## MgNbRuAl (F-43m, #216), (110) face, 4.4 Å thick film
r2SCAN+rVV10 results
calculated band gap: 0.00 eV

## ordered YTa1.5Nb0.5Ge2 (C222, #21)
SOGGA results
density of states within about 0.4 eV of the Fermi level: 0.331 states/eV per atom

## La2Pd4AuAl3 (P-4m2, #115), neutral Au-on-Al antisite defect (5-fold site), 40-atom cell, μi = μi(pure element)
DFT (PBEsol) results
formation energy: 0.29 eV

## Zr8CN2 (C2/m), (001) surface, 9.7 Å film
SOGGA results
density of states within about 0.2 eV of the Fermi level: 1.133 states/eV per atom

## LaPtAlSi2 (I4mm, #107)
DFT (PBEsol) results
calculated band gap: 0.00 eV

## Ba2Cu3O5 (Immm, #71), (010) face, 3.9 Å thick film
HISS results
remark: doubtful: it includes the strain energy of another functional's geometry
surface energy: 0.50 J/m2

## PtAg3 (Pm-3m), (311) surface, 6.0 Å film
r2SCAN meta-GGA results
work function: 4.44 eV

## YbCuSb (P6_3/mmc, #194), neutral missing Cu atom, supercell size: 24 atoms
r2SCAN+SOC results
remark: doubtful
density of states within about 0.4 eV of the Fermi level: 3.721 states/eV per atom

## Si2Te (Cmcm, #63), atomically thin sheet, 3-layer stack
DFT-LDA results
density of states within about 0.2 eV of the Fermi level: 0.150 states/eV per atom

## Pt4CuAl3 (Fmmm, #69)
EAM (force field) results
remark: doubtful: it relaxed to a cell whose proportions differ from the given one's by over 8%
lowest optical phonon at the zone centre (negative if imaginary): 67.75 cm⁻¹

## Sr2Ti2O5 (P4/mmm, #123)
r2SCAN meta-GGA results
density of states within about 0.4 eV of the Fermi level: 0.327 states/eV per atom

## Sr3Al2SnGe (Imm2, #44), neutral missing Ge atom, 35-atom cell, μi = μi(pure element)
r2SCAN+rVV10 results
remark: doubtful: it includes the strain energy of another functional's geometry
formation energy: 2.82 eV

## La6PS5 (C2/m, #12), (010) face, 6.2 Å thick film
r2SCAN+SOC results
remark: doubtful
density of states within about 0.2 eV of the Fermi level: 0.401 states/eV per atom

## H2HgNCl (Pmma, #51), atomically thin sheet, 2-layer stack
HSE06+D3 results
electron affinity: 6.04 eV

## LaYNiCu (Amm2, #38), neutral Ni-on-Cu antisite defect, 24-atom cell, μi = μi(pure element)
r2SCAN meta-GGA results
formation energy: -0.25 eV

## RuCuO4 (Pnc2), neutral O vacancy (next to 2 Cu and 1 Ru), 24-atom cell
r2SCAN meta-GGA results
mean outward shift of the defect site's first shell of neighbours: 0.085 Å
largest shift of a host atom: 0.160 Å